Task: estimate the r²SCAN result for the neutral V_Rh defect (site 1 of 2) in TaRu2RhAl2 (space group P4mm) (48-atom cell).
Answer: DOS near EF (about ±0.4 eV) 0.527 states/eV per atom

Task: estimate the vdW-DF-cx result for the Sn_Lu defect in LuVO4 (space group C2/c) (1 in 4) (remark: doubtful: it includes the strain energy of another functional's geometry).
Answer: substitution energy 6.95 eV